Simulation summary

Task: estimate the PBE+D3(BJ) result for Sb2SSeI2 [Pmn21] (+5.4% shear strain between [100] and [001]) (remark: doubtful).
Answer: hole effective mass (harmonic mean over directions) 1.055 m0

Q: What does PBE give for hafnium titanate [I-4m2] (remark: without LO-TO splitting)?
A: The top zone-centre optical mode is 660 1/cm.

Q: What does r2SCAN give for indium aluminum antimonide (In2AlSb3) [I-4m2] (+1% biaxial strain in the (001) plane)?
A: The E_strain is 1.452 meV/atom and the average of the two in-plane principal stresses (tension taken as positive) is 0.689 GPa.

Q: What does PET-OMAD-S (machine-learned potential) give for yttrium indium nitride (Y3InN4) [I4/mmm]?
A: The formation enthalpy is -1.35 eV per atom.

Task: estimate the LDA result for a 2D sheet of BiSrSe2F.
Answer: effective mass of electrons 0.10 m0

Q: What does PET-MAD-S 1.6 (machine-learned potential) give for intermetallic CuAl5 [P-3m1] (on the lattice of TiAl5)?
A: The polycrystalline shear modulus in the Voigt-Reuss-Hill approximation is 14.75 GPa, the Hill-averaged Young's modulus is 41.40 GPa, the elastic constant C11 is 98.27 GPa, the elastic constant C12 is 57.47 GPa, the elastic constant C13 is 53.81 GPa and the elastic constant C33 is 117.9 GPa.

Task: estimate the PBEsol result for Mg4NSbBr2 [I-4m2].
Answer: lattice parameter a 5.281 Å, lattice parameter c 11.95 Å, ρ 3.915 g/cm3 and mean distance to the closest neighbouring atom 2.449 Å

Task: estimate the PBE result for intermetallic LuAuSn [F-43m] (at 3 GPa).
Answer: calculated energy gap 0.00 eV

Task: estimate the PET-MAD-S 1.6 (machine-learned potential) result for Cs2TeBrF6 [Fm-3m].
Answer: formation enthalpy -2.25 eV per atom

Q: What does LDA give for a 2D sheet of AsTeCl?
A: The formation enthalpy is -0.22 eV per atom.

Task: estimate the PBE result for CdZnSSe [P3m1] (on the lattice of HgZnSSe).
Answer: mean distance to the closest neighbouring atom 2.490 Å and mean distance between the cadmium site and the 4 closest atoms 2.617 Å

Task: estimate the vdW-DF-cx result for titanium hafnium niobium oxide (TiHf2NbO8) [P2] (+1.5% uniaxial strain along [010]).
Answer: maximum local spin moment 0.407 μB